HSE06 with spin-orbit coupling where it matters, over all directions predicts that orthorhombic Ba2SiO4 (space group Pnma) has a conduction-band effective mass of 0.73 mₑ.
HSE06 with spin-orbit coupling where it matters, over all directions predicts that Mg3Sn2O7 (space group Cmc21) has a conduction-band effective mass of 0.33 mₑ.
HSE06 with spin-orbit coupling where it matters, over all directions predicts that In2AlP3 (space group Imm2) has a conduction-band effective mass of 0.21 mₑ.
HSE06 with spin-orbit coupling where it matters, over all directions gives quartz-type GaAsO4 a conduction-band effective mass of 0.44 mₑ.